Calculated properties

Crystal & Case & Functional & Remark & Result \\
\hline
(0001) surface of β-Si$_{3}$N$_{4}$ terminated by NH$_{2}$ (6.0 nm⁻²) and NH (6.0 nm⁻²) & etch step (*N)2(*NH)GeF + HCl(g) → (*N)2GeClF···*NH2 (HCl adding across the Ge-N back bond (to *NH); Ge in place of the reacting Si atom), 1.50 nm² slab model & HSE06-D3(BJ)//r2SCAN+rVV10 & not checked against measurements; a proton is already shared or passed in the adsorbed state & binding energy of the reactant to the surface (negative if bound) -1.06 eV \\
H-terminated Si(001)-(2×1) except at the reaction site & reaction PH3(g) → PH2* + H* (dissociative adsorption) at the two atoms of one dimer (bare Si and bare Si), lateral cell area of 2.36 nm² & r2SCAN+rVV10 & - & zero-point correction to E$_{a}$ from the adsorbed state -0.10 eV; zero-point vibrational energy (ZPVE) correction to the TS energy, relative to the separated reactants 0.00 eV; ΔZPE_ads before reaction 0.10 eV; zero-point energy correction to the reaction energy from the separated reactants to the product 0.06 eV \\
a-In-Zn-O (cation ratio In:Zn = 2:1) & O atom (bonded to 3 In and 1 Zn; to 2 In and 2 Zn without the defect; 2.85 Å from the defect) at an O vacancy holding two H (charge 0; as two H on metals; the missing O was bonded to 2 In and 2 Zn; nearest metals In at 2.1 Å, Zn at 2.2 Å, Zn at 2.3 Å, In at 2.3 Å and Zn at 3.3 Å) & r²SCAN & not checked against measurements; a learned potential made the glass; with the core hole its sign may differ & initial-state O 1s core-level binding energy shift relative to the O average in the defect-free film -0.26 eV; initial-state chemical shift of the O 1s XPS binding energy from the same atom's defect-free value 0.08 eV \\
an adlayer of Cp on Co/Si-terminated CoSi2(110) & 1.62 nm² cell & RPBE//rev-vdW-DF2 & not checked against measurements & mean reaction energy per adsorbate for forming the adlayer from CH$_{4}$(g) and H$_{2}$(g), at 0.6 nm⁻² 6.87 eV; mean reaction energy per adsorbate for forming the adlayer from CH$_{4}$(g) and H$_{2}$(g), at 1.2 nm⁻² 6.62 eV; mean reaction energy per adsorbate for forming the adlayer from CH$_{4}$(g) and H$_{2}$(g), at 1.9 nm⁻² 6.69 eV; mean reaction energy per adsorbate for forming the adlayer from CH$_{4}$(g) and H$_{2}$(g), at 2.5 nm⁻² 6.80 eV; mean reaction energy per adsorbate for forming the adlayer from CH$_{4}$(g) and H$_{2}$(g), at 3.7 nm⁻² 7.32 eV; mean reaction energy per adsorbate for forming the adlayer from CH$_{4}$(g) and H$_{2}$(g), at 4.9 nm⁻² 7.66 eV \\
bare Ir(111) & I atom (bonded to 3 Ir of the surface) of reacted HfI4 (split into HfI3 (on Ir) and I (on Ir)), coverage 0.98 per nm² & PBEsol ΔSCF on r2SCAN+rVV10 geometries & its lab check passed, but had no case like this; other products may be lower & iodine 3d5/2 electron binding energy below the Fermi level after calibration against a single experimental peak 619.88 eV \\
amorphous In-Ga-Zn oxide (In:Ga:Zn = 1:1:2) & H atom (neighbours Zn at 1.72 Å (which has 3 O), In at 2.02 Å (5 O); nearest O at 2.49 and 2.64 Å) at an O vacancy holding one H (charge -1; as H on metal; the missing O was bonded to 2 In and 2 Zn; nearest metals In at 1.7 Å, Zn at 1.9 Å, Zn at 2.0 Å, Zn at 2.6 Å and Zn at 3.3 Å) & LAK on r2SCAN geometries & such values missed their lab check, which had only other elements; a learned potential made the glass; it may ionize in a larger cell; metals trap two of the electrons, and in HSE06 such forms are almost never as stable as charge +1; includes a lasting rearrangement of the glass & ²H NMR quadrupolar coupling parameter C_Q 0.058 MHz; quadrupolar asymmetry parameter η$_{Q}$ 0.15 \\
SiO2 on Si(001) (model 2) & Si dangling bond (backed by three Si, a model of the Pb1 centre) near the interface, 1.1 Å into the Si from interface 2, total charge 0, reaction: Si• + H2 → Si-H + H & LC-ωPBE + transition-state theory with a kT/h prefactor & one path at one site in one model; the released atom ends up bonded, not free; the same calculation in HSE06 missed its lab check & log10 of the ZPE-corrected forward rate constant in s⁻¹ at 125 °C -2.4; log10 of the ZPE-corrected forward rate constant in s⁻¹ at 400 °C 4.1; log10 of the backward rate constant in s⁻¹, including ZPE correction, at 125 °C 3.1; log10 of the backward rate constant in s⁻¹, including ZPE correction, at 400 °C 7.4 \\
bond scission of adsorbed WOF$_{2}$ that gives WOF* and F* on tungsten (110) & - & rev-vdW-DF2 & this method puts whole depositions too far uphill & Δ$_{r}$E for separately adsorbed species -0.29 eV \\